Computed values

r2SCAN+rVV10 run on β-Si3N4(0001) surface with NH2 and NH densities of 6.0 and 6.0 per nm², after 5.3 HCl per nm² were adsorbed, 1.50 nm² cell finished: mean Bader charge of added H bonded to 1 N = 0.47 e, average H–N bond length of added H bonded to 1 N = 1.039 angstrom
r2SCAN+rVV10 run on F/RuAl(110) with 1.0 F atoms nm⁻² adsorbed on the originally clean surface, 1.00 nm² cell (remark: r2SCAN+rVV10's magnetism here may be an artefact) finished: mean Bader charge (added F bonded to 1 Al and 2 Ru) = -0.86 e, mean F-Ru bond length (added F bonded to 1 Al and 2 Ru) = 2.425 Å, mean F-Al bond length (added F bonded to 1 Al and 2 Ru) = 1.766 Å
r2SCAN+rVV10 run on Cl adsorbed on clean Mo(100), coverage 1.3 nm⁻², 0.79 nm² cell (remark: a rebuilt layer, which a real surface needn't reach; r2SCAN+rVV10's magnetism here may be an artefact) finished: mean Bader charge of added Cl bonded to 2 Mo = -0.66 e, average Cl–Mo bond length of added Cl bonded to 2 Mo = 2.495 angstrom
r2SCAN+rVV10 run on amorphous Al2O3 with 9.9 HF nm⁻² adsorbed on the clean surface, 1.11 nm² cell (remark: a rebuilt layer, which a real surface needn't reach; one patch of a glass that a learned potential made; the slab may be too thin) finished: mean Bader charge of added F bonded to 1 Al = -0.88 e, average F–Al bond length of added F bonded to 1 Al = 1.687 angstrom
r2SCAN+rVV10 run on O adsorbed on clean Cu(111), coverage 1.5 nm⁻², 0.66 nm² cell finished: average net Bader charge of O adatoms in fcc hollows, each bound to 3 Cu = -1.01 e, d_avg(O–Cu) for fcc-hollow O adatoms each bound to 3 Cu = 1.869 angstrom
r2SCAN+rVV10 run on H adsorbed on clean Ir(100), coverage 0.9 nm⁻², 1.18 nm² cell finished: mean Bader charge of added H bonded to 2 Ir = -0.15 e, average H–Ir bond length of added H bonded to 2 Ir = 1.792 angstrom
r2SCAN+rVV10 run on Br adsorbed on clean Pt(111), coverage 5.0 nm⁻², 0.80 nm² cell (remark: r2SCAN+rVV10's magnetism here may be an artefact) finished: mean Bader charge of added Br bonded to 2 Pt = -0.19 e, average Br–Pt bond length of added Br bonded to 2 Pt = 2.539 angstrom
r2SCAN+rVV10 run on H-passivated Si0.5Ge0.5(100)-2×1 (1 H/dimer atom) at an added O coverage of 1.6 atoms nm⁻², 1.23 nm² cell (remark: a rebuilt layer, which a real surface needn't reach; one random arrangement of the alloy) finished: mean Bader charge of added O bonded to 2 Si = -1.70 e, average O–Si bond length of added O bonded to 2 Si = 1.631 angstrom
r2SCAN+rVV10 run on structurally rearranged OH-functionalized amorphous Ta2O5 that has adsorbed 4.7 HF molecules per square nanometer, 1.27 nm² cell (remark: a rebuilt layer, which a real surface needn't reach; one patch of a glass that a learned potential made) finished: mean Bader charge of added F bonded to 1 Ta = -0.71 e, average F–Ta bond length of added F bonded to 1 Ta = 1.934 angstrom
r2SCAN+rVV10 run on HF-dosed m-ZrO2(-111), initially clean, at an uptake of 0.8 HF nm⁻², 1.33 nm² cell finished: mean Bader charge of added F bonded to 1 Zr = -0.78 e, average F–Zr bond length of added F bonded to 1 Zr = 2.060 angstrom
r2SCAN+rVV10 run on initially bare Al(110), after adsorbing 8.9 F per nm², 0.90 nm² cell (remark: a rebuilt layer, which a real surface needn't reach) finished: Bader charge averaged over added fluorine atoms that each bind 2 Al and sit over 0.6 Å below one or more of those = -0.95 e, average bond distance r(F–Al) for added F located more than 0.6 Å below the topmost of its 2 bonded Al = 1.815 angstrom
r2SCAN+rVV10 run on F-containing amorphous HfO2 (restructured, HF uptake of 5.0 molecules nm⁻²), 1.20 nm² cell (remark: a rebuilt layer, which a real surface needn't reach; one patch of a glass that a learned potential made) finished: Bader charge averaged over added fluorine atoms that each bind 2 Hf and sit over 0.6 Å below one or more of those = -0.78 e, average bond distance r(F–Hf) for added F located more than 0.6 Å below the topmost of its 2 bonded Hf = 2.177 angstrom
r2SCAN+rVV10 run on (111) surface of cubic bixbyite In2O3, initially clean, following adsorption of 10.1 HBr nm⁻², 1.78 nm² cell (remark: a rebuilt layer, which a real surface needn't reach) finished: mean Bader charge of added Br bonded to 1 In = -0.54 e, average Br–In bond length of added Br bonded to 1 In = 2.552 angstrom
r2SCAN+rVV10 run on initially bare amorphous InGaZnO4, after adsorbing 3.4 HBr per nm², 1.16 nm² cell (remark: a rebuilt layer, which a real surface needn't reach; one patch of a glass that a learned potential made) finished: mean Bader charge of added H bonded to 1 O = 0.61 e, average H–O bond length of added H bonded to 1 O = 0.969 angstrom
r2SCAN+rVV10 run on GaN(0001), with OH on three in four of the top Ga atoms and H2O on the rest, after replacing 2.9 OH per nm² by Br, 1.05 nm² cell (remark: a rebuilt layer, which a real surface needn't reach; the polar slab has an unscreened field; the starting surface has a lower form) finished: mean Bader charge of added Br bonded to 1 Ga = -0.55 e, average Br–Ga bond length of added Br bonded to 1 Ga = 2.325 angstrom
r2SCAN+rVV10 run on H/NiAl(110) with 26.0 H atoms nm⁻² adsorbed on the originally clean surface, 0.92 nm² cell (remark: a rebuilt layer, which a real surface needn't reach) finished: mean Bader charge (added H bonded to 1 Al and 1 Ni) = -0.53 e, mean H-Al bond length (added H bonded to 1 Al and 1 Ni) = 1.784 Å, mean H-Ni bond length (added H bonded to 1 Al and 1 Ni) = 1.559 Å
r2SCAN+rVV10 run on pristine rutile SnO2(110) after substitution of 2 Cl for each of 4.7 O/nm², 1.29 nm² cell (remark: sensitive to the slab's thickness) finished: mean Bader charge of added Cl bonded to 1 Sn = -0.57 e, average Cl–Sn bond length of added Cl bonded to 1 Sn = 2.340 angstrom
r2SCAN+rVV10 run on Si(110):H (one H per top Si atom) after 4.8 nm⁻² of the H is displaced by Cl, 1.25 nm² cell finished: mean Bader charge of added Cl bonded to 1 Si = -0.77 e, average Cl–Si bond length of added Cl bonded to 1 Si = 2.080 angstrom
r2SCAN+rVV10 run on (010) face of orthorhombic NiSi (Pnma, b shortest), initially bare, with hydrogen adsorbed at an areal density of 3.5 atoms nm⁻², 1.13 nm² cell (remark: the starting surface has a lower form) finished: mean Bader charge of added H bonded to 1 Si = -0.67 e, average H–Si bond length of added H bonded to 1 Si = 1.497 angstrom
r2SCAN+rVV10 run on MgO(100) slab with 5.7 HBr per nm² adsorbed on its originally bare surface, 1.41 nm² cell (remark: a rebuilt layer, which a real surface needn't reach) finished: mean Bader charge of added Br bonded to 2 Mg = -0.84 e, average Br–Mg bond length of added Br bonded to 2 Mg = 2.587 angstrom
r2SCAN+rVV10 run on fluorinated wurtzite ZnO(0001), with 5.6 bridging F per nm², after adsorbing 7.4 HF per nm², 1.08 nm² cell (remark: a rebuilt layer, which a real surface needn't reach; the polar slab has an unscreened field) finished: mean Bader charge of added H bonded to 1 O = 0.66 e, average H–O bond length of added H bonded to 1 O = 0.987 angstrom
r2SCAN+rVV10 run on H adsorbed on clean Ni(111), coverage 6.4 nm⁻², 0.62 nm² cell finished: average net Bader charge of H adatoms in fcc hollows, each bound to 3 Ni = -0.29 e, d_avg(H–Ni) for fcc-hollow H adatoms each bound to 3 Ni = 1.695 angstrom
r2SCAN+rVV10 run on initially clean, siloxane-terminated α-quartz SiO2(0001) surface after adsorption of 3.5 HCl molecules per nm², 1.44 nm² cell (remark: a rebuilt layer, which a real surface needn't reach) finished: mean Bader charge of added Cl bonded to 1 Si = -0.78 e, average Cl–Si bond length of added Cl bonded to 1 Si = 2.049 angstrom
r2SCAN+rVV10 run on 4H-SiC(0001), with one H on each top Si atom, after adsorbing 12.2 H per nm², 0.98 nm² cell (remark: a rebuilt layer, which a real surface needn't reach; on the hexagonally stacked one of this polytype's two terraces) finished: mean Bader charge of added H bonded to 1 C = 0.01 e, average H–C bond length of added H bonded to 1 C = 1.092 angstrom
r2SCAN+rVV10 run on pristine rutile TiO2(110) after substitution of 2 F for each of 2.6 O/nm², 1.15 nm² cell (remark: sensitive to the slab's thickness) finished: mean Bader charge of added F bonded to 2 Ti = -0.71 e, average F–Ti bond length of added F bonded to 2 Ti = 1.982 angstrom
r2SCAN+rVV10 run on H adsorbed on clean Ru(0001), coverage 4.0 nm⁻², 0.76 nm² cell finished: average net Bader charge of H adatoms in fcc hollows, each bound to 3 Ru = -0.29 e, d_avg(H–Ru) for fcc-hollow H adatoms each bound to 3 Ru = 1.895 angstrom